## trigonal In₆N₅As (P31m), -2.4% [112̄0] uniaxial strain
r²SCAN results
a-axis length: 6.365 Å
unit-cell parameter c: 5.965 Å
calculated density: 6.733 g/cm^3
average nearest-neighbour interatomic distance: 2.194 Å
shortest bond length from As to its first coordination sphere: 2.553 Å
first-shell As bond distance (max.): 2.603 Å

## tetragonal MgSc₂HfO (magnesium scandium hafnium oxide) (P4/mmm)
HSE06 results
average DOS within approximately ±0.2 eV of the Fermi level: 0.472 states/eV per atom

## cubic Mo-Hg compound Mo₃Hg (Pm3̄n)
HISS results
bulk modulus B: 259 GPa

## Na2NiO2 (Immm), -1.5% biaxial strain in the (100) plane
r²SCAN results
a-axis length: 2.844 Å
lattice constant b: 4.465 Å
unit-cell parameter c: 9.298 Å
calculated density: 3.844 g/cm^3
average nearest-neighbour interatomic distance: 2.037 Å
shortest bond length from Na to its first coordination sphere: 2.270 Å

## Bi2WO6 (Aea2), +2% biaxial strain in the (100) plane
vdW-DF3-opt1 results
remark: doubtful
direction-averaged hole mass mh (harmonic mean): 3.811 m_0

## tetragonal UMn₂Ge₂ (uranium manganese germanide) (I4/mmm)
r²SCAN results
remark: doubtful
heat of formation: -0.32 eV atom⁻¹

## Nb3WCN2 (Imm2)
r²SCAN results
a-axis length: 4.382 Å
lattice constant b: 4.400 Å
unit-cell parameter c: 8.568 Å
calculated density: 10.10 g/cm^3
average nearest-neighbour interatomic distance: 2.150 Å

## tetragonal CdZnTe₂ (cadmium zinc telluride) (P4̄m2), +3% [110] uniaxial strain
HSE06 results
calculated lowest direct band-gap energy E_dir: 1.654 eV
median energy of optical transitions: 5.228 eV
strain energy Es: 2.910 meV atom⁻¹
σ_uniaxial (tensile > 0): 1.050 GPa

## rhombohedral CaLaBiZrO₆ (R3)
SevenNet-0 (machine-learned potential) results
average volume per atom: 15.5 Å3/atom

## CsAlSe2 (C2/c)
SevenNet-l3i5+D3(BJ) (machine-learned potential) results
bulk modulus B: 13 GPa

## SrCu4Sb4 (I4/m)
PET-OMAD-S (machine-learned potential) results
bulk modulus B: 57 GPa

## trigonal LiVSe₂ (lithium vanadium selenide) (P3̄m1), at p = 4 GPa
PBEsol results
average volume per atom: 16.6 Å3/atom

## monoclinic CrRh₂Se₄ (chromium rhodium selenide) (C2/m), ↑↑↓ spin order
TM results
highest spin magnetic moment among all atomic sites: 2.827 μ_B

## orthorhombic Zr-Co compound ZrCo₅ (Cmmm)
r²SCAN results
remark: doubtful; without LO-TO splitting
ω_max(Γ): 275 cm-1

## tetragonal Sr₄Sc₂C (strontium scandium carbide) (I4₁/amd)
WC results
average DOS within approximately ±0.4 eV of the Fermi level: 1.987 states/eV per atom

## tetragonal Fe₂CoB₂ (iron cobalt boride) (P4/mbm)
LDA results
remark: doubtful: it relaxed to a cell whose proportions differ from the given one's by over 8%
magnetic moment: 0.03 Bohr magnetons per atom